First-principles data

Formula; Space group; Method; Formation energy [eV/atom]
tetragonal Cs2CdIBr3; I4mm; r2SCAN+rVV10; -1.6
tetragonal CsF3; P4/mmm; r2SCAN+rVV10; -1.5
tetragonal ZnSnSb2; I-42d; PBE; -0.1
tetragonal LaRu2Ge2; I4/mmm; r2SCAN; -0.7
orthorhombic HfWCo; Imma; r2SCAN; -0.1
hexagonal LaCo3Ga2; P6/mmm; r2SCAN; -0.2
K2HgMnF6; Fm-3m; r2SCAN; -2.6
orthorhombic CsCaInSe3; Cmcm; PBE; -1.3